At the r2SCAN+rVV10 level, cubic CdS(110) deposited on LaSb5O12(10-14) shows a shortest distance across of 1.66 Å. According to r2SCAN+rVV10, V3Sn(111) deposited on CsICl2(01-12) has a shortest distance across of 2.33 Å and an interface dipole of -0.593 eV. At the r2SCAN+rVV10 level, Cu(100) deposited on cubic ZrO2(111), lattice match 3 shows a shortest distance across of 2.12 Å and an interface dipole of 0.721 eV. According to r2SCAN+rVV10, Fm-3m Cu(111) on R3m MoS2(0001) has a shortest distance across of 2.38 Å and an interface dipole of 0.402 eV. According to r2SCAN+rVV10, Nb3Au(111) deposited on YVO4(100) has a shortest distance across of 2.02 Å and an interface dipole of -0.696 eV. At the r2SCAN+rVV10 level, BaSrTi2O6(110) [perovskite (100)] deposited on Cu2ZnSnS4(100) shows a shortest distance across of 3.02 Å. According to r2SCAN+rVV10, MoSi2(001) deposited on SrSe(100) has a shortest distance across of 2.91 Å and an interface dipole of 1.81 eV. According to r2SCAN+rVV10, TaN(10-10) [P-6m2] deposited on Bi4Si3O12(110) has a shortest distance across of 1.88 Å and an interface dipole of 1.36 eV. According to r2SCAN+rVV10, GaAs(100) deposited on SrBi2Ta2O9(100) has a shortest distance across of 1.88 Å and an interface dipole of 0.311 eV. At the r2SCAN+rVV10 level, Nb3Pt(110) deposited on KBiS2(10-14) shows a shortest distance across of 2.39 Å and an interface dipole of 1.40 eV. According to r2SCAN+rVV10, Ti4O5(101) deposited on Mg3P2(110) has a shortest distance across of 2.22 Å and an interface dipole of -0.130 eV. According to r2SCAN+rVV10, P6/mmm VB2(10-11) on Pnma GeSe(100) has a shortest distance across of 2.20 Å and an interface dipole of 0.913 eV.